First-principles data

At the r2SCAN+rVV10 level, the Wulff shape of θ (C2/m) Al2O3 (bare, built from the faces (-201), (001), (010), (100)) (remark: not checked against measurements) shows an area share of the (100) faces of 46 %, an area share of the (001) faces of 9 %, an area share of the (-201) faces of 23 % and an area share of the (010) faces of 23 %.
At the r2SCAN+rVV10 level, the Wulff shape of rock salt (Fm-3m) MgO (bare, built from the faces (100), (110), (210)) (remark: not checked against measurements) shows an area share of the (100) faces of 100 %, an area share of the (110) faces of 0.0 % and an area share of the (210) faces of 0.0 %.
According to r2SCAN+rVV10, the Wulff shape of rock salt (Fm-3m) AlN (bare, built from the faces (100), (110)) (remark: not checked against measurements) has an area share of the (100) faces of 100 % and an area share of the (110) faces of 0.0 %.